crystal & space group & theory & mean atomic volume [A^3/atom] \\
\hline
In$_{7}$NP$_{6}$ & I-4m2 & r2SCAN+rVV10 & 23.8 \\